{"compound": "[FeF₄(H₂O)₂]⁻(aq)", "system": "high-spin octahedral, S = 5/2", "method": "ωB97M-V/SMD//B3LYP-D4 with 12 explicit outer waters", "total charge on the outer waters from IAO population analysis [e]": -0.06}
{"compound": "water-solvated [NbO(C₂H₄NO₂)(OH)₂(H₂O)] complex", "system": "octahedral, singlet, ligand bound by 1 amine N and 1 carboxyl O; ligand, in any protonation state: glycinate", "method": "ωB97M-V/SMD//B3LYP-D4 with 12 explicit outer waters", "total charge on the outer waters from IAO population analysis [e]": 0.01}
{"compound": "aqueous [BiCl(H2O)7]²⁺", "system": "dodecahedral, singlet", "method": "ωB97M-V/SMD//B3LYP-D4 with 12 explicit outer waters", "total charge on the outer waters from IAO population analysis [e]": 0.52}
{"compound": "[SnF₆]²⁻ anion in water", "system": "S = 0 state in an octahedral environment", "method": "ωB97M-V/SMD//B3LYP-D4 with 12 explicit outer waters", "total charge on the outer waters from IAO population analysis [e]": -0.39}
{"compound": "aqueous [NiF(OH)(H2O)4]", "system": "octahedral, triplet", "method": "ωB97M-V/SMD//B3LYP-D4 with 12 explicit outer waters", "total charge on the outer waters from IAO population analysis [e]": 0.02}
{"compound": "[Fe(C₂F₃O₂)(H₂O)₅]²⁺ dissolved in water", "system": "octahedral, sextet, ligand bound by 1 carboxyl O; ligand, in any protonation state: trifluoroacetate", "method": "ωB97M-V/SMD//B3LYP-D4 with 12 explicit outer waters", "total charge on the outer waters from IAO population analysis [e]": 0.70}
{"compound": "water-solvated [Ni(C₇H₄O₃)(H₂O)₄] complex", "system": "octahedral, triplet, ligand bound by 1 carboxyl O and 1 phenolic O; ligand, in any protonation state: salicylate", "method": "ωB97M-V/SMD//B3LYP-D4 with 12 explicit outer waters", "total charge on the outer waters from IAO population analysis [e]": 0.00}
{"compound": "[Al(C₆H₆O₇)(H₂O)₃]⁺(aq)", "system": "octahedral, singlet, ligand bound by 1 alcohol OH and 2 carboxyl O, protonated at carboxyl O and coordinated alcohol O; ligand, in any protonation state: citrate", "method": "ωB97M-V/SMD//B3LYP-D4 with 12 explicit outer waters", "total charge on the outer waters from IAO population analysis [e]": 0.43}
{"compound": "aqueous [Cu(C3H4N2)2(H2O)4]²⁺", "system": "octahedral, doublet, ligand bound by 2 ring N, protonated at ring N ×2; ligand, in any protonation state: pyrazole", "method": "ωB97M-V/SMD//B3LYP-D4 with 12 explicit outer waters", "total charge on the outer waters from IAO population analysis [e]": 0.55}
{"compound": "water-solvated [MoOF₂(OH)(H₂O)₂] complex", "system": "octahedral coordination, spin doublet", "method": "ωB97M-V/SMD//B3LYP-D4 with 12 explicit outer waters", "total charge on the outer waters from IAO population analysis [e]": 0.23}
{"compound": "[Ce(C₂H₄O₂)(OH)(H₂O)₇]³⁺ in aqueous solution", "system": "capped square antiprismatic, singlet, ligand bound by 1 carboxyl O, protonated at carboxyl O; ligand, in any protonation state: acetate", "method": "ωB97M-V/SMD//B3LYP-D4 with 12 explicit outer waters", "total charge on the outer waters from IAO population analysis [e]": 0.73}
{"compound": "aqueous [ZrCl6]²⁻", "system": "octahedral, singlet", "method": "ωB97M-V/SMD//B3LYP-D4 with 12 explicit outer waters", "total charge on the outer waters from IAO population analysis [e]": -0.22}